First-principles data

fluorinated bixbyite In2O3(111), with 3.4 F per nm², top In atom (originally bonded to 3 O and 3 F) carrying 3 NH2 (the surface has 3 F fewer), 1.78 nm² cell by r²SCAN+rVV10 → net Bader charge on the In atom 1.89 e, net Bader charge of all ligands -1.62 e, outward atomic displacement of In 0.27 Å, shortest bond length between the In atom and the surface 2.19 Å, residual coordination number of the In atom to the surface 3